The (110) surface plane of AlInAsSb [Pmn2₁] (11.2 Å film) was studied in SCAN+rVV10, where its ionization potential equals 5.1 eV.
Within r2SCAN meta-GGA, a 2D form of RhTeBr [P3m1] (1 layer) (remark: doubtful) is found to have an electron affinity of 3.9 eV.
Within HSE06 hybrid DFT, the (100) surface plane of In₂Au₃Pt [C2/m] (19.0 Å film) is found to have a work function of 4.4 eV.
Within r2SCAN meta-GGA, the (100) surface plane of In₄RhIr₃ [I4/mmm] (9.1 Å film) is found to have a mean distance to the nearest neighbour of 2.725 Å, a distance between the film's outermost nuclei of 7.276 Å and a shortest distance between two atoms of 2.668 Å.
Within HSEsol, Ga substituting for Si in NiCu₄Si₂S₇ [P1] (1 in 4) is found to have a net spin moment of the cell of 3.221 μB and a largest spin moment on one atom of 1.405 μB.
Within PET-OMAD-S (machine-learned potential), BeCs₄AsP [R3m] is found to have an energy of formation of -0.4 eV per atom.
A neutral native vanadium interstitial in VRbP₂S₇ [C2] (33-atom cell, from the pure elements) was studied in r2SCAN meta-GGA (remark: doubtful: a label or description may not fit the structure that was computed), where its defect formation energy equals -0.1 eV.
Within DFT (PBEsol), a (100) film of V2MoAu (about 9 Å thick (on the ordered crystal's own axes), with Ag for the outermost Au) is found to have a theoretical band gap of 0.0 eV.
Within HSE06 hybrid DFT, a neutral native As interstitial in Ga₂In₂AsSb₃ [Pm] (32-atom cell, from the pure elements) (remark: doubtful: it includes the strain energy of another functional's geometry) is found to have a defect formation energy of 1.5 eV.
Within r2SCAN+D3(BJ), Cd substituting for In in Ga₅InS₆ [P3m1] (1 in 4) is found to have a substitution energy of 1.4 eV.
The (100) surface of LiCaBi [Pnma] (7.7 Å film) was studied in r2SCAN meta-GGA, where its theoretical band gap equals 0.8 eV.
Within PET-OMat-S (machine-learned potential), SrNiSn2Pb [Imm2] is found to have a bulk modulus of 53 GPa.
GeSiO₄ [P4̄2₁m] was studied in r2SCAN meta-GGA, where its volume equals 9 Å³ per atom.
A neutral interstitial O atom in Zr₇Sc [Immm] (24-atom cell, Zr-rich) was studied in HSE06 hybrid DFT (remark: doubtful: it includes the strain energy of another functional's geometry), where its defect formation energy equals -5.7 eV.
Within r2SCAN meta-GGA, the (001) surface plane of pyrite-type platinic oxide (12.3 Å film) is found to have an electron affinity of 6.5 eV.
Within DFT (PBEsol), the (100) surface of CoVS3 [P21/m] (17.5 Å film) is found to have a work function of 5.6 eV.